compound, space group, case, method, electron-phonon resistivity at 300 K [micro-ohm cm]
Pt2Te, "P6_3/mmc, no. 194", -, GGA-PBEsol, 13.9
HfCuGe, "P-6m2, no. 187", in the unit cell of HfCuSn, GGA-PBEsol, 119.3
TiGa2Al, "I-4m2, no. 119", in the unit cell of ZrGa2Al, r²SCAN, 15.7
LaZnPN, "R3m, no. 160", -, GGA-PBEsol, 70.9
TaV2W3, "Amm2, no. 38", -, r²SCAN, 11.3
SrMgGa2Al, "I-4m2, no. 119", -, GGA-PBEsol, 15.8
NiCuTe, "P4/nmm, no. 129", -, r²SCAN, 30.8
Sr2NiCu, "R3m, no. 160", -, r²SCAN, 11.5
TaIr2Cu, "I4/mmm, no. 139", -, GGA-PBEsol, 11.6
LaPdAuAg, "R3m, no. 160", -, r²SCAN, 23.7
NbMoSi, "P-62m, no. 189", -, r²SCAN, 63.8
CaLiAuAl, "Cmc2_1, no. 36", -, r²SCAN, 25.3